Calculated properties

[rigid-ion Morse (force field)] SnSiO4 (space group No. 149), P312 configuration, 12% heteroatomic pairs (remark: doubtful): E − E(P63 ordering) = 53.00 meV/atom